formula & space group & theory & result \\
\hline
orthorhombic AlCo$_{5}$Si$_{2}$ & Immm & GGA-PBEsol & shear modulus 93 GPa; Young's modulus 245 GPa \\
triclinic Ti$_{2}$Ca$_{3}$Sr$_{3}$Ge$_{4}$O$_{18}$(012) & P1 & r²SCAN & surface energy 1.36 J/m2 \\